Task: estimate the r2SCAN result for HfAg2Zn3 in P6/mmm.
Answer: real relative permittivity (n² − k²) at 633 nm -7.3 and ε″(633 nm) 19

Task: estimate the r2SCAN result for La₂Pd₃InSn₄ in P4̄m2, no. 115.
Answer: real relative permittivity (n² − k²) at 633 nm 0.35 and ε″(633 nm) 22

Task: estimate the r2SCAN result for Ca₃Y₃Ge₄ in Amm2, no. 38.
Answer: real relative permittivity (n² − k²) at 633 nm 7.9 and ε″(633 nm) 14

Task: estimate the r2SCAN result for Sc₄GeCAs in I4mm, no. 107.
Answer: real relative permittivity (n² − k²) at 633 nm 10 and ε″(633 nm) 14

Q: What does r2SCAN give for Sc₆SiSe₂S₃ in C2/m, no. 12?
A: The real relative permittivity (n² − k²) at 633 nm is 3.2 and the ε″(633 nm) is 5.2.

Q: What does r2SCAN give for ZrPdZn₂ in Cmcm, no. 63?
A: The real relative permittivity (n² − k²) at 633 nm is -1.1 and the ε″(633 nm) is 20.

Task: estimate the r2SCAN+rVV10 result for La₂GeSe in Pmmn, no. 59.
Answer: real relative permittivity (n² − k²) at 633 nm 4.7 and ε″(633 nm) 9.0

Q: What does r2SCAN give for HfTaB₄ in P6/mmm, no. 191?
A: The real relative permittivity (n² − k²) at 633 nm is -7.3 and the ε″(633 nm) is 16.

Q: What does r2SCAN give for La₂PdPt₃Zn₄ in P4̄m2, no. 115?
A: The real relative permittivity (n² − k²) at 633 nm is -6.1 and the ε″(633 nm) is 13.

Q: What does r2SCAN give for Ca₂Pt₇CuP₃ in I4̄m2, no. 119?
A: The real relative permittivity (n² − k²) at 633 nm is -5.2 and the ε″(633 nm) is 21.

Q: What does r2SCAN give for Sc₄MnRh₅ in P4/mmm, no. 123?
A: The real relative permittivity (n² − k²) at 633 nm is -5.9 and the ε″(633 nm) is 12.

Task: estimate the r2SCAN result for LaZn₂AlSi in Imm2, no. 44.
Answer: real relative permittivity (n² − k²) at 633 nm 1.3 and ε″(633 nm) 22

Q: What does r2SCAN give for TiTaW₆ in P4/mmm, no. 123?
A: The real relative permittivity (n² − k²) at 633 nm is -2.3 and the ε″(633 nm) is 22.

Q: What does r2SCAN give for Y2RuCuC in P4/mmm?
A: The real relative permittivity (n² − k²) at 633 nm is 0.40 and the ε″(633 nm) is 14.

Q: What does r2SCAN give for Co2Al3 in I4/mmm?
A: The real relative permittivity (n² − k²) at 633 nm is 9.9 and the ε″(633 nm) is 16.

Q: What does r2SCAN give for MgAgGa₂ in I4/mmm, no. 139?
A: The real relative permittivity (n² − k²) at 633 nm is -34 and the ε″(633 nm) is 24.